A Ru atom (in C8H10O2Ru; bonded to 6 C, and to Ta of the surface) of the adsorbed product of the step Ru(dmbd)(CO)3 → Ru(dmbd)(CO)2* + CO* (dmbd = 2,3-dimethylbutadiene) on uncovered (110) face of tantalum (coverage 0.81 per nm²) was studied in r²SCAN ΔSCF on r²SCAN+rVV10 geometries (remark: its lab check passed, but had no case like this; its calibration, in a metal, may not carry over; the product may have lower forms; less sure for a transition metal in a compound), where its binding energy E_b of the ruthenium 3d5/2 level with respect to the Fermi energy after calibration to one experimental line equals 280.24 eV.
A surface Ru atom (bonded to 9 Ru, and to C of the adsorbate; 0.2 Å above the adsorbate-free surface's top heavy atom) beside intact adsorbed 1,3-dimethylimidazol-2-ylidene on bare Ru(0001) (coverage 0.99 per nm²) was studied in r²SCAN ΔSCF on r²SCAN+rVV10 geometries (remark: its lab check passed, but had no case like this), where its binding energy E_b of the ruthenium 3d5/2 level with respect to the Fermi energy after calibration to one experimental line equals 279.85 eV, its Ru 3d5/2 core-level shift with respect to the substrate line equals -0.15 eV, its Ru 3d5/2 core-level shift excluding final-state screening, relative to the same line of the substrate equals -0.10 eV and its Ru 3d5/2 core-level shift from the substrate line (final-state part only) equals -0.05 eV.